- NF3 adsorbed at the bare (-111) face of monoclinic ZrO2, coverage 0.75 per nm², reacted: split into NO (with O from the surface, unbound) and 3 × F (on Zr), 3 F-N bonds opened: RPBE-D3//r2SCAN+rVV10 (remark: not checked against measurements; other products may be lower) adsorption energy of the reacted state relative to the gas-phase molecule (negative if exothermic) -5.43 eV
- monoclinic HfO2 (P21/c), Al on Hf's site next to interstitial H, charge -1, spin 1/2, about C1 symmetry, nucleus: Al with 6 O at 1.87 to 2.13 Å, part of the defect, 4.24 Å from the atom with the most spin: PBEsol on HSE06 geometries (remark: this charge is never the stable one) e²qQ/h of ²⁷Al 5.83 MHz, Voronoi atomic spin population ρ 0.000 electrons
- amorphous SiOₓ with x = 1.5 (modelled as Si44O66), reaction Si-Si + HF → Si-F + H-Si of one molecule with one Si-Si bond, at one 2.37 Å bond picked for a low product, with the attacked Si bonded to 3 O and 1 Si, and the leaving Si to 2 O and 2 Si at angles of 99°, 109° and 117° to the bond: r2SCAN on r2SCAN+rVV10 geometries (remark: barely checked against measurements; the glass is a bond-switching model; other bonds change too; probably about 0.2 eV too low, to judge by coupled cluster on molecules) transition-state energy relative to the gas-phase molecule and pristine glass 1.54 eV, reaction barrier measured from the molecule's most stable state beside the bond 1.72 eV
- wurtzite GaN with Mg on 25% of the cation sites and Zr on 25% of the cation sites, stress-free, one quasi-random Ga24Mg12Zr12N48 cell: r2SCAN+rVV10 (remark: not checked against measurements) ε_⊥^S (static, E ⊥ c) 11.01, low-frequency dielectric constant for E ∥ c, clamped cell 15.73
- NiSi (Pnma), Mo on Si's site: r2SCAN + defect scattering theory (remark: not checked against measurements) orientationally averaged specific residual resistivity (dilute limit) 49.2 μΩ cm per at.%, dilute-limit defect resistivity per at.% for current along a 42.9 μΩ cm per at.%, specific residual resistivity along the b axis (dilute limit) 53.1 μΩ cm per at.%, specific residual resistivity along the c axis (dilute limit) 51.8 μΩ cm per at.%
- one Mg atom on suspended single-layer 1T-SnS2 with a closest-spaced pair of V_S, one per face: RPBE on r2SCAN+rVV10 geometries (remark: not checked against measurements; may not be converged; a trap on the path costs more to leave) ΔE‡ for passage through the sheet, relative to the landing site 1.04 eV
- gaseous MoF5(SMe), name: pentafluoro(methanethiolato)molybdenum: ωB97X-D3(BJ) Hirshfeld charge on Mo 1.00 e, lowest Hirshfeld (stockholder) charge at any one fluorine centre -0.23 e, highest Hirshfeld charge on any F atom -0.19 e, Hirshfeld charge on the methanethiolato ligand 0.06 e
- O-transfer step from adsorbed CHCHO to the Mo(321) surface, CHCHO* → C2H2* + O*: optB88-vdW//rev-vdW-DF2 (remark: not checked against measurements) Δ_rE for separately adsorbed species -1.78 eV
- an O vacancy near the interface of amorphous Al2O3 on amorphous InGaZn4O7, 2.1 Å into the amorphous Al2O3 from interface 2, total charge +1, reaction: H in the O vacancy → the vacancy + H on a nearby anion: HSE (remark: one path at one site in one model; the reactants have a lower arrangement; not checked against measurements) forward energy barrier 1.21 eV, reaction energy ΔE_r (E_FS − E_IS) 0.01 eV
- aqueous complexation reaction [Y(H2O)8]³⁺ + C6H4O2²⁻ = [Y(C6H4O2)(H2O)7]⁺ + H2O, ligand, in any protonation state: catecholate: ωB97M-V/C-PCM//B3LYP-D4 with no outer waters (remark: the same calculation in ωB97M-V/SMD missed its lab check) log stability constant (log₁₀ K) at 25 °C 40.3
- the gas-phase dissociative ionization e⁻ + SiH3Ph → SiH3 + Ph⁺ + 2 e⁻: B2GP-PLYP-D3(BJ)//ωB97X-D3(BJ) (remark: not checked against measurements) thermodynamic threshold (T = 0 K) 12.33 eV
- Si(NHSiH3)2(OH)-NHSiH3 + HCl reaction in water (Si–N bond breaking, silicon nitride cluster model), 3 extra explicit H2O, [preassociated etchant] = 1 M, associative mechanism: ωB97M-V/C-PCM//B3LYP-D4 (remark: this method missed its lab check; ωB97M-V's Si-N barriers are far below those from measured etch rates) ΔG‡ at 25 °C (maximum rise in G from the reactants or any prior minimum) 44.3 kJ mol⁻¹, log10 of the Eyring rate constant per bond (s⁻¹) at 25 °C and 1 M preassociated etchant 5.0